DFT results

Within rev-vdW-DF2//r2SCAN+rVV10, the etch step *TaF + *F → TaF2(g) (the Ta is an adatom, and takes F from the terrace) on Ta(110) with 3.3 F per nm² on its terrace (1.23 nm² cell) (remark: not checked against measurements; the open-shell product is less sure) is found to have a ΔE_des of the gaseous product of 4.56 eV and a desorption energy of the gaseous product from its lowest adsorbed form found of 5.19 eV.